Relaxed structures from a DFT study of N on O's site next to N on O's site in HfO2 (Pca21); on the O site with 3 Hf at a mean 2.10 Å and the O site with 4 Hf at a mean 2.18 Å

They can include metastable forms, forms that only their symmetry keeps from distorting, and reference structures, such as a clean host or a free molecule. Many lattices were held, and may come from another functional. Learned potentials proposed many of the starting structures, and made any amorphous part.

A supercell with the defect (48 Hf, 2 N and 94 O atoms, charge +3, net moment 1 μB), relaxed in HSE06:
144
Lattice="-5.2461 -10.0602 5.0588 -5.2461 5.0301 -10.1176 5.2461 -5.0301 -10.1176" pbc="T T T"
Hf -0.298 -1.275 -17.73
O -1.397 -4.821 -16.452
O -1.373 0.179 -16.367
O -0.728 -2.157 -15.91
Hf -2.435 -6.176 -15.203
Hf 0.166 -3.849 -15.179
Hf -2.507 -1.222 -15.162
O -3.838 -5.213 -13.93
O -1.199 -4.844 -13.929
O -3.911 -0.224 -13.904
O -1.406 0.048 -13.774
O -4.465 -7.856 -13.402
O -1.856 -7.161 -13.434
O -4.548 -2.877 -13.359
O 0.754 -2.847 -13.396
O -1.904 -2.257 -13.389
Hf -2.632 -8.889 -12.912
Hf -5.421 -6.185 -12.697
Hf -0.141 -6.174 -12.659
Hf -2.808 -3.879 -12.648
Hf 2.464 -3.893 -12.623
Hf -0.19 -1.25 -12.61
Hf -2.894 1.109 -12.592
O -1.609 -9.948 -11.438
O -3.973 -5.296 -11.368
O 1.239 -5.219 -11.376
O -1.337 -4.786 -11.389
O 3.84 -4.841 -11.36
O -4.058 -0.212 -11.374
O -1.424 0.181 -11.34
N -3.937 -8.83 -11.099
O -0.774 -7.215 -10.88
O -5.977 -7.132 -10.91
O 1.923 -2.849 -10.853
O -3.369 2.164 -10.853
N -3.306 -7.875 -10.842
O -3.322 -2.895 -10.826
O -5.956 -2.171 -10.811
O -0.694 -2.166 -10.817
Hf 0.164 -8.85 -10.098
Hf 2.78 -6.194 -10.127
Hf -2.345 -6.01 -10.053
Hf -5.068 -3.855 -10.113
Hf 0.233 -3.824 -10.094
Hf -2.456 -1.184 -10.091
Hf -5.116 1.149 -10.111
Hf -2.395 -11.314 -9.989
Hf -5.616 -8.658 -9.677
O -3.96 -10.193 -9.024
O -1.227 -9.874 -8.862
O -6.468 -4.886 -8.858
O -3.849 -0.196 -8.854
O -6.487 0.181 -8.852
O -3.817 -5.187 -8.827
O 1.419 -5.212 -8.839
O 4.025 -4.855 -8.825
O -1.188 -4.809 -8.84
O -1.22 0.184 -8.842
O -7.005 -7.422 -8.515
O -1.892 -7.208 -8.356
O -1.895 -12.24 -8.266
O 0.716 -7.886 -8.317
O 3.319 -7.217 -8.315
O -4.548 -2.861 -8.298
O 0.736 -2.846 -8.294
O -7.17 -2.173 -8.296
O -1.907 -2.164 -8.299
O -4.566 2.146 -8.335
O -4.493 -7.82 -8.225
Hf -0.145 -11.231 -7.571
Hf -2.792 -8.886 -7.595
Hf 2.429 -8.931 -7.595
Hf -0.156 -6.207 -7.553
Hf -8.047 -3.847 -7.554
Hf -2.791 -3.816 -7.551
Hf 2.47 -3.848 -7.558
Hf -5.415 -1.168 -7.587
Hf -0.175 -1.166 -7.585
Hf -2.804 1.171 -7.601
Hf -5.407 -6.125 -7.528
O -4.024 -10.249 -6.396
O 1.232 -10.26 -6.332
O -1.397 -9.869 -6.344
O -9.29 -5.223 -6.256
O -4.026 -5.196 -6.308
O 1.227 -5.217 -6.312
O -6.666 -4.864 -6.333
O -1.405 -4.844 -6.325
O -4.02 -0.142 -6.315
O -1.407 0.22 -6.308
O -3.411 2.337 -5.888
O -0.688 -12.227 -5.775
O -3.327 -7.897 -5.78
O 1.899 -7.91 -5.802
O -5.994 -7.216 -5.82
O -0.706 -7.199 -5.78
O 1.939 -2.862 -5.765
O -3.321 -2.834 -5.773
O -5.944 -2.163 -5.803
O -0.7 -2.159 -5.775
O -8.544 -2.891 -5.726
Hf -2.442 -11.221 -5.071
Hf -5.086 -8.9 -5.076
Hf 0.164 -8.885 -5.056
Hf -7.714 -6.257 -5.053
Hf -5.038 -3.818 -5.059
Hf 0.157 -13.896 -5.021
Hf -2.456 -6.201 -5.044
Hf 0.164 -3.854 -5.046
Hf -2.423 -1.158 -5.041
O -6.434 -4.867 -3.852
O -3.847 -10.251 -3.828
O -1.231 -9.868 -3.82
O -3.846 -5.221 -3.785
O -1.238 -4.829 -3.792
O -3.83 -0.174 -3.797
O -1.204 0.191 -3.773
O -9.097 -5.287 -3.643
O -1.884 -12.246 -3.285
O -4.552 -7.892 -3.262
O -7.151 -7.226 -3.285
O -1.924 -7.204 -3.255
O -4.541 -2.848 -3.26
O 0.724 -2.85 -3.24
O -1.916 -2.162 -3.233
Hf -2.808 -8.881 -2.552
Hf -5.429 -6.239 -2.511
Hf -0.21 -6.223 -2.526
Hf -2.811 -3.859 -2.522
Hf -0.176 -1.18 -2.492
O -4.016 -10.25 -1.271
O -1.386 -9.828 -1.295
O -4.112 -5.184 -1.26
O -1.449 -4.863 -1.263
O -3.345 -7.888 -0.736
O -5.948 -7.212 -0.684
O -3.361 -2.845 -0.716
O -0.734 -2.186 -0.708
Hf -2.468 -11.173 -0.047
Hf -5.057 -8.899 0.02
Hf -2.465 -6.225 0.012
O -3.817 -10.27 1.296
O -3.859 -5.228 1.259
O -4.533 -7.898 1.828
